Calculated properties

## amorphous InGaZnO4 (a-InGaZnO4), O atom (bonded to 1 In, 1 Ga and 1 Zn; 1.70 Å from the defect) at interstitial H (charge +1; as a hydroxyl; nearest metals Ga at 2.4 Å, Ga at 2.5 Å, In at 2.5 Å, In at 2.6 Å and Zn at 3.3 Å)
r2SCAN meta-GGA results
remark: not checked against measurements; a learned potential made the glass; without the cell's charged background, about 0.2 eV higher per unit of positive charge; with the core hole its sign may differ
initial-state oxygen 1s core-electron binding energy minus its mean value in the film without defects: 0.17 eV
defect-induced initial-state shift in the O 1s binding energy of the same atom: 0.53 eV